Calculated properties

With PBE0-D3(BJ) on r2SCAN+rVV10 geometries, we obtain for the reaction Si-O + HCl → Si-Cl + H-O of one molecule with one Si-O bond in borosilicate glass with four B to 15 Si (modelled as Si30B8O72) (at one 1.62 Å bond picked for a low transition state, with the attacked Si bonded to 4 O, and the leaving O to 2 Si at an angle of 127° to the bond) (remark: the same calculation in r2SCAN+rVV10 missed its lab check on reaction energies; the glass is a bond-switching model) a reaction energy ΔE referenced to the isolated molecule and the bare glass, negative if favorable of 0.56 eV.

With HSE06, we obtain for Agᵢ in MgZn₇Se₈ (magnesium zinc selenide) (F-43m) (atomically ordered alloy) (remark: a lower state may be missing; this method missed its lab check) a most positive thermodynamically stable charge state of 1 e and a lowest stable charge state of 0.00 e.

Calculations on Pd_{Si} in 4H-SiC (P6₃mc) (4H polytype, charge +1, spin 1/2, on the hexagonal site of Si, about C3v symmetry, nucleus: C with 3 Si at 1.86 Å and 1 Pd at 2.09 Å, with the most spin) with r2SCAN on HSE06 geometries yield a net unpaired spin inside the atomic Voronoi polyhedron of 0.337 electrons.

With B3LYP-D4/C-PCM, we obtain for the aqueous cleavage of the Si-O bond of Si(CF3)(OH)2-OSiH3 (a cluster model of a low-k film or a silane's monolayer) by HF (3 further explicit waters, etchant at 1 mol/L, associative path) (remark: this method missed its lab check) a Gibbs free energy rise ΔG (25 °C, between the two barrier-defining points of ωB97M-V) of 37.1 kJ mol⁻¹.

Calculations on the Ga_{Hf}–Si_{Hf} complex in HfZrO₄ (hafnium zirconium oxide) (Pc) (polar orthorhombic phase, Hf and Zr in alternate (001) planes, charge 0, spin 1/2, about C1 symmetry, nucleus: Zr with 7 O at 2.04 to 2.33 Å, 3.45 Å from the atom with the most spin) with PBEsol on HSE06 geometries (remark: a lower, rearranged state exists; the isotropic part lacks core polarization) yield a Zr-91 spin-dipolar hyperfine constant A_dip (A∥ = A_iso + 2A_dip) of 0.20 MHz.

Calculations on a Ga atom (neighbours O at 1.87, 1.87, 1.93, 1.93 and 2.09 Å; nearest metal Zn at 2.92 Å) in amorphous In-Ga-Zn oxide (In:Ga:Zn = 3:1:1) (defect-free, quenched sample 7) with LAK ΔSCF on r2SCAN geometries (remark: not checked against measurements; a learned potential made the glass) yield an EB(Ga 2p) − ⟨EB(Ga 2p, defect-free film)⟩ of -0.27 eV.

With DD-PBE0 on HSE06 geometries, we obtain for Ni_{Hf} in zircon-type HfSiO₄ (charge 0, spin 1, about C1 symmetry, nucleus: Hf with 8 O at 2.08 to 2.29 Å, 3.28 Å from the atom with the most spin) a net unpaired spin inside the atomic Voronoi polyhedron of 0.000 electrons.

With RPBE ΔSCF on r2SCAN+rVV10 geometries, we obtain for a Br atom (bonded to Ti, and to 2 Ru of the surface; Br-Ti 2.61 Å, Br-surface Ru 2.60 to 2.75 Å) of intact adsorbed TiBr4 on (0001) face of ruthenium with 25% of its hcp hollows filled by oxygen in a 2×2 superstructure (coverage 0.99 × 10¹⁴ cm⁻²) (remark: its lab check passed, but had no case like this; partly dissociated, with a bond stretched by over 18%; at best metastable, as a reacted form is lower; a bond of the surface opens) an EB(Br 3d5/2) (EF = 0, calibrated to one experimental line) of 69.47 eV.

With PBEsol ΔSCF on HSE06 geometries, we obtain for a Ga atom (bonded to 2 N at 1.89 to 1.95 Å and 2 O at 1.98 to 2.00 Å; bonded to the added O; 0.8 Å into the GaN from the interface at the Ga face (0001) of GaN) at an N vacancy with added O (charge +1; 1.3 Å into the GaN from the interface at the Ga face (0001) of GaN) in a stack of SiO2 on the polar faces of GaN (remark: atoms' shifts narrowly missed their lab check; one small model of the interface) a defect-induced shift in the Ga 2p binding energy of the same atom of 0.85 eV, an initial-state term of ΔEB(Ga 2p) relative to the same atom in the defect-free model of 0.76 eV and a screening part of the defect-induced Ga 2p core-level shift (same atom, with vs. without the defect) of 0.09 eV.

Calculations on the reaction AsH3(g) + H* → AsH2* + H2(g) (exchange with a surface group; the two bonds swap partners) at a surface Ge atom on H-covered Ge(001)-2×1 (2.56 nm² cell) with rev-vdW-DF2//r2SCAN+rVV10 (remark: not checked against measurements) yield a forward reaction barrier from the adsorbed state of 1.60 eV, a transition-state energy relative to the separated reactants of 1.42 eV, a reverse reaction barrier relative to the adsorbed product state of 2.01 eV and an overall barrier height, largest energy difference between any state and a later, higher one, counting desorption of 1.60 eV.

With DD-PBE0 on HSE06 geometries, we obtain for As on O's site in bixbyite In2O3 (Ia-3) (charge +2, spin 1/2, about C1 symmetry, nucleus: In with 6 O at 2.10 to 2.24 Å, 3.27 Å from the atom with the most spin) (remark: this charge is never the stable one; the isotropic part lacks core polarization) an isotropic hyperfine coupling constant a_iso for ¹¹⁵In of 20.7 MHz and an axial hyperfine parameter b for indium-115 (with A∥ = a + 2b) of 2.00 MHz.

With r²SCAN, we obtain for K_{Al} in Ru-Al compound RuAl (Pm-3m) a q_Bader(K) of 0.44 e, an atomic magnetic moment of potassium of 0 μB, a relaxation volume of 10.6 Å3, a minimum K-Ru distance of 2.68 angstrom and a minimum K-Al distance of 3.03 angstrom.